Simulation summary

Within HSE06-D3(BJ)//r2SCAN+rVV10 with a CCSD(T) cluster correction, the etch step (*O)SiF3 + HF(g) + iPrOH(g) → *OH + CH3(CH(CH3)(OH))(g) + SiF4(g) (HF breaking the last Si-O back bond, with iPrOH as the proton's relay; once the site has reacted with 2 HF) on noncrystalline SiO2 surface with 4.1 OH per 100 Å² (four-coordinate Si site, Si-F = 1.56/1.57/1.57 Å and Si-O = 1.60 Å in the initial state, 1.60 Å bond dissociates, 1.45 nm² periodic cell) (remark: r2SCAN+rVV10 missed its lab check on barriers; one patch of a glass that a learned potential made; one site of one small amorphous model; the products lie above the transition state; the saddle covers only part of the step; the surface is metastable, as it has a lower form) is found to have an activation barrier relative to the adsorbed reactants of 0.43 eV, a barrier height relative to the separated reactants of -0.79 eV and an overall energy barrier (largest increase from any state to a subsequent one, including desorption) of 1.06 eV.